Calculated properties

crystal, system, functional, remark, result
nitrogen interstitial close to the SiO₂/Si₃N₄ interface, "interface 2, 1.1 Å into a-SiO₂, charge +1: bonded to 1 N + 1 Si, charge -3: bonded to 3 Si", HISS, one site in one model; includes a wider rearrangement of the stack; the defect moves or rebonds away from this site; not converged with the cell's size; an unsure charge correction; the same calculation in HSE06 missed its lab check, effective correlation energy U (charge -2) -1.44 eV
alpha-aluminum(III) oxide, "C(O)-Y(Al) complex, q = 0, S = 1, approximate C1 symmetry", HSE06, such values missed their lab check; not corrected for spin contamination; values under 150 MHz may be the supercell's, zero-field splitting D (spin-spin part only) 21410 MHz; size of the zero-field splitting E (spin-spin part only) 111 MHz